Task: estimate the r2SCAN molecular dynamics result for the recoil ejection of SiO from the surface of H-terminated Si0.5Ge0.5(100)-(2×1), one H per dimer atom, with added O at 0.8 nm⁻² (kick along the outward normal to the group SiO as a whole with ligands that it shared with its neighbours, which has 3 Si-Ge and 1 O-Si bonds to the surface and whose Si lies 2.83 Å below the highest atom, 1.22 nm² cell at 0 K, one trajectory after a recoil of 10.31 eV).
Answer: largest force drawing SiO back toward the surface 5.48 eV/Å, vertical displacement of SiO at maximum force 0.87 angstrom, θ of ejected SiO (from the normal, on clearing the surface) 16 deg, E_∥ of SiO as it clears the surface 0.13 eV, internal kinetic energy of SiO at the moment of escape 0.19 eV and kinetic energy of the substrate when the SiO group clears the surface 0.83 eV